Simulation summary

[one-shot HSE06 on r2SCAN+rVV10 orbitals and geometries] substrate-free Hf0.5Zr0.5O2 film 6 cation layers thick, cut parallel to the (001) plane of the monoclinic P21/c crystal, Hf and Zr in alternate planes, 2×1 cell, bare, doped with 1 La for Hf and 1 interstitial H per 53 Å² cell, dopants in the middle layers (remark: not checked against measurements): E_sol (from H2O and hexagonal La2O3, releasing m-HfO2) = 0.502 eV per La
[LDA on r2SCAN+rVV10 geometries] 6-cation-layer rutile (P42/mnm) GeO2(110) slab in vacuum, 2×1 cell, bare, doped with 2 La for Ge and 1 O vacancy per 36 Å² cell, dopants in the middle layers (remark: not checked against measurements): solution energy (taking up hexagonal La2O3 and giving off rutile GeO2) = 0.955 eV per La, doping-induced change in vacuum-level offset (absolute value) = 1.64 eV
[PBEsol on r2SCAN+rVV10 geometries] isolated slab of 6 cation layers cleaved from bulk Fm-3m fluorite CeO2 parallel to (111), 1×2 cell, bare, doped with 2 La for Ce and 1 O vacancy per 102 Å² cell, dopants in the middle layers (remark: not checked against measurements): solution energy (taking up hexagonal La2O3 and giving off fluorite CeO2) = 0.187 eV per La, doping-induced change in vacuum-level offset (absolute value) = 0.11 eV
[LDA on r2SCAN+rVV10 geometries] freestanding ZrO2 membrane with (010) faces and 6 cation layers, derived from the polar oIII polymorph (Pca2_1), polar axis c, 2×1 cell, bare, doped with 1 La for Zr and 1 interstitial H per 54 Å² cell, dopants in the second cation layer (remark: not checked against measurements): E_sol (from H2O and hexagonal La2O3, releasing m-ZrO2) = -1.317 eV per La, vacuum-level offset of the doped film minus that of the undoped film (dopant-side face relative to the opposite face) = -0.06 eV
[one-shot HSE06 on r2SCAN+rVV10 orbitals and geometries] unsupported (101) nanosheet comprising 6 cationic layers of t-HfO2 (P42/nmc), indexed on a 3.6 × 3.6 × 5.2 Å cell, with 2 H2O taken up on each face, doped with 2 La for Hf and 1 O vacancy per 45 Å² cell, dopants in the second cation layer at the face with the lower vacuum level before doping (remark: not checked against measurements): La dopant formation energy with hexagonal La2O3 as source and monoclinic HfO2 as sink = -0.313 eV per La